First-principles data

* O2 on the hydroxylated (0001) face of alpha-phase Al2O3 bearing 15.3 bridging OH nm⁻², molecularly adsorbed at 0.73 per nm²: r²SCAN+rVV10 (remark: not checked against measurements) Ead (negative values indicate attraction to the surface) -0.15 eV
* C2H6 adsorbed on silanol-terminated α-quartz SiO2(0001), 9.7 geminal Si–OH nm⁻², molecularly adsorbed at 0.70 per nm²: RPBE-D3//r²SCAN+rVV10 (remark: the same calculation in r2SCAN+rVV10 missed its lab check) Ead (negative values indicate attraction to the surface) -0.20 eV
* HF adsorbed on bare Ru(10-10), coverage 1.09 per nm², intact: vdW-DF2 (remark: the same calculation in r2SCAN+rVV10 missed its lab check) Ead (negative values indicate attraction to the surface) -0.25 eV
* SiH4/MoSi2(110) (tetragonal phase, Mo/Si-terminated): r²SCAN+rVV10//rev-vdW-DF2 (remark: the same calculation in rev-vdW-DF2 missed its lab check) adsorption energy, with more negative values meaning stronger binding -1.41 eV
* AlHMe2 adsorbed on hydroxylated anatase TiO2(001), with 4.7 terminal OH per nm², molecularly adsorbed at 0.78 per nm²: r²SCAN+rVV10 (remark: not checked against measurements; the real surface's reconstruction is left out; counts from the monomer, though the vapour can be largely dimers; at best metastable, as a reacted form is lower in r2SCAN+rVV10) Ead (negative values indicate attraction to the surface) -1.63 eV
* Si(CH3)3Cl(ads) on clean Mo(110), molecularly adsorbed at 0.89 per nm²: vdW-DF2 (remark: the same calculation in r2SCAN+rVV10 missed its lab check; at best metastable, as a reacted form is lower in r2SCAN+rVV10) Ead (negative values indicate attraction to the surface) -0.48 eV
* H2 adsorbed on the clean Cu2O(111) surface, molecularly adsorbed at 0.81 per nm²: HSE06-D3//r²SCAN+rVV10 (remark: distant slab atoms move, so it may depend on the cell's size; the surface is metastable, as it has a lower form) Ead (negative values indicate attraction to the surface) -0.44 eV
* EtOH adsorbed on aminated monoclinic HfO2(001), with 3.8 bridging NH2 and 3.8 bridging OH per nm², molecularly adsorbed at 0.95 per nm²: RPA@PBEsol//r²SCAN+rVV10 (remark: not checked against measurements; the surface is metastable, as it has a lower form) Ead (negative values indicate attraction to the surface) -0.92 eV
* trimethyl(pyrrolidino)silane adsorbed on Si(100)-(2×1), with one Cl on each dimer atom, molecularly adsorbed at 0.85 per nm²: ωB97M-V//r²SCAN+rVV10 (remark: not checked against measurements) Ead (negative values indicate attraction to the surface) -0.58 eV
* tmeda adsorbed on Ni(111), tmeda: tetramethylethylenediamine: RPBE//rev-vdW-DF2 (remark: the same calculation in rev-vdW-DF2 missed its lab check) adsorption energy, with more negative values meaning stronger binding 0.47 eV, E_f [CH4(g)/NH3(g)/H2(g) reference] 7.63 eV
* EtCpH adsorbed on Rh(111), EtCpH: 1-ethylcyclopentadiene: rev-vdW-DF2 (remark: this method missed its lab check) adsorption energy, with more negative values meaning stronger binding -2.43 eV, formation energy with CH4(g) and H2(g) as reference states 4.68 eV
* EtSH adsorbed on TiN(111), with a full layer of O in the places of the next N, and H on one O in three, coverage 1.08 per nm², intact: RPA@PBEsol//r²SCAN+rVV10 (remark: not checked against measurements; an idealized termination) Ead (negative values indicate attraction to the surface) -0.56 eV
* GaCl3 adsorbed on a free monolayer of MoS2, coverage 0.72 per nm², intact: ωB97M-V//r²SCAN+rVV10 (remark: not checked against measurements; counts from the monomer, though the vapour can be largely dimers) Ead (negative values indicate attraction to the surface) -0.70 eV
* C2H4 adsorbed on Sc/Si-terminated ScSi(010) (axes c < a < b): optB88-vdW//rev-vdW-DF2 (remark: the same calculation in rev-vdW-DF2 missed its lab check) adsorption energy, with more negative values meaning stronger binding -0.96 eV, formation energy with CH4(g) and H2(g) as reference states 1.35 eV
* HfI4 adsorbed on an amorphous Si3N4 surface carrying 4.3 NH2 and 4.3 NH groups per nm², molecularly adsorbed at 0.86 per nm²: rev-vdW-DF2//r²SCAN+rVV10 (remark: not checked against measurements; one small patch, and a learned potential made the glass; the surface is metastable, as it has a lower form; at best metastable, as a reacted form is lower in r2SCAN+rVV10) Ead (negative values indicate attraction to the surface) -1.71 eV
* MoF6 adsorbed on germanium (100)-(2×1) terminated with one Cl per dimer atom, molecularly adsorbed at 0.78 per nm²: r²SCAN+rVV10 in VASP (remark: not checked against measurements; the gap nearly closes, so it's sensitive to the cell and method) Ead (negative values indicate attraction to the surface) -0.31 eV
* CH3NCH2(ads) on CoSi2(111) with Si termination: r²SCAN+rVV10//rev-vdW-DF2 (remark: the same calculation in rev-vdW-DF2 missed its lab check) adsorption energy, with more negative values meaning stronger binding -1.77 eV, E_f [CH4(g)/NH3(g)/H2(g) reference] 1.72 eV
* C2H2/(2×2)-O/Ir(111) with a quarter monolayer of fcc-site O, molecularly adsorbed at 0.98 per nm²: r²SCAN+rVV10 (remark: not checked against measurements; a bond of the surface opens) Ead (negative values indicate attraction to the surface) -3.11 eV
* HCN/HfSi(210) (Si termination, lattice parameters b < c < a): rev-vdW-DF2 (remark: this method missed its lab check) adsorption energy, with more negative values meaning stronger binding -1.78 eV, E_f [CH4(g)/NH3(g)/H2(g) reference] 1.43 eV